DFT results

At the r²SCAN with HSE06 band edges level, Te on Ge's site in MgGeTeO6 in P-31c (remark: further charges may be stable) shows a no. of unpaired electrons for defect charge +2 of 0.00, a no. of unpaired electrons for defect charge +1 of 1 and a no. of unpaired electrons for defect charge 0 of 0.00.

At the r²SCAN with HSE06 band edges level, interstitial H in LaV2O6(IO3) in Pbcm (remark: further charges may be stable) shows a no. of unpaired electrons for defect charge +1 of 0.00 and a no. of unpaired electrons for defect charge 0 of 1.